Simulation summary

indium interstitial near the heterointerface of an amorphous Al2O3 film on amorphous InGa3Zn2O8, 5.7 Å into the amorphous InGa3Zn2O8 from interface 2, bonded to 6 O at charge +3, bonded to 1 In + 3 O at charge +1 / TASK (remark: one site in one model; a metastable level in HSE06; the glass itself may hold the carrier; not converged with the cell's size; the same calculation in HSE06 missed its lab check) / E_t − E_v (+3/+2), a-InGa3Zn2O8 2.71 eV
gaseous RhFCl, name: chlorofluororhodium / G0W0@ωB97X-D3(BJ)//ωB97X-D3(BJ) (remark: not checked against measurements) / IE of occupied level 7, numbered from the top with degenerate levels merged 13.4 eV / IE of occupied level 8, numbered from the top with degenerate levels merged 13.6 eV / IE of occupied level 9, numbered from the top with degenerate levels merged 14.2 eV / IE of occupied level 10, numbered from the top with degenerate levels merged 15.7 eV / IE of occupied level 11, numbered from the top with degenerate levels merged 16.8 eV / IE of occupied level 12, numbered from the top with degenerate levels merged 25.1 eV
amorphous WO3 network, reaction W-O + HCl → W-Cl + H-O of one molecule with one W-O bond, one typical bond, r = 1.81 Å, θ(W–O–W) = 124°, nearest neighbors of attacked W: 4 O, of leaving O: 2 W / PBE0-D3(BJ) on r2SCAN+rVV10 geometries (remark: barely checked against measurements; a learned potential made the glass; its cells are open ones, with large voids; probably about 0.2 eV too low, to judge by coupled cluster on molecules; the search is unsure in glasses with a metal; the attacked bond doesn't fully break) / saddle-point energy (isolated molecule + pristine glass taken as zero) 0.54 eV / reaction barrier measured from the molecule's most stable state beside the bond 1.08 eV
outward diffusion of F at the Pd(111) surface, the most weakly bound atom of an adsorbed layer of 5.0 F atoms/nm² (3 per cell), with the others left on the surface, from its most stable site 2.15 to 4.3 Å deep to that on the surface / BEEF-vdW on rescaled rev-vdW-DF2 geometries (remark: not checked against measurements; a host atom moved far off its site; the saddle leads to a state with a displaced host atom) / energy barrier for the entire pathway, neglecting zero-point vibrational energy 0.54 eV
niobium carbide (NbC) (Fm-3m, no. 225), zinc diffusion via vacancies, substituting for C, as a complex with a vacant C site / RPBE on r2SCAN geometries (remark: not checked against measurements; the ideal crystal is unstable in this method; activation energies built on it missed their lab check) / migration barrier in all three dimensions 2.47 eV / highest saddle-point energy for solute jumps, relative to the most stable solute–vacancy pair 2.47 eV
hydroxylated monoclinic HfO2(001), with 7.6 bridging OH per nm², then modified (OH replaced by F: 0.9 per nm²), recoil ejection of HfF from the surface, Hf at z_top − 1.75 Å (z_top = highest atom), HfF kicked as one unit along the outward normal with its shared ligands, bonded to the surface via 5 Hf-O and 1 F-Hf, A = 1.06 nm², T = 0 K, 17.99 eV recoil, single trajectory, fragment = kicked atoms + ligands that went with them − any that came off / r2SCAN molecular dynamics (remark: may be off, as the trajectory didn't conserve energy well) / restoring force on the departing fragment at 136.3 fs 1.73 eV/Å / restoring force on the departing fragment at 174.91 fs -1.44 eV/Å / restoring force on the departing fragment at 212.19 fs 1.88 eV/Å / restoring force on the departing fragment at 255.49 fs -0.09 eV/Å / restoring force on the departing fragment at 302.3 fs -1.19 eV/Å / restoring force on the departing fragment at 355.9 fs -0.21 eV/Å
amorphous Ga2O3, Ga atom (bonded to 4 O at 1.81 to 1.86 Å), defect-free, quenched sample 8 / r2SCAN with semicore states (remark: such values missed their lab check; a learned potential made the glass) / ⁷¹Ga C_Q -15.6 MHz
3C-silicon carbide (F-43m, no. 216), silicon on the carbon site (Si_C), total magnetic moment 1 μB for q = +1 and 0 μB for q = 0 / HISS / generalised configuration coordinate offset ΔQ between the +1 and 0 charge states 0.77 amu^½ Å / maximum displacement of any atom between the q = +1 and q = 0 geometries 0.06 angstrom